Computed values

Crystal & Symmetry & System & Functional & Remark & ⁶⁹Ga nuclear quadrupole coupling eQV_zz/h [MHz] & ∫(ρ↑ − ρ↓) dV over the atom's Voronoi cell [electrons] \\
\hline
wurtzite gallium(III) nitride & P63mc, hexagonal & complex of substitutional P on the N site and substitutional P on the N site, charge +1, spin 1/2, about Cs symmetry, nucleus: Ga with 3 N at 1.92 Å and 1 P at 2.29 Å, 2.29 Å from the atom with the most spin, mean of 2 alike & r2SCAN on HSE06 geometries & this charge is never the stable one & 23.5 & 0.050 \\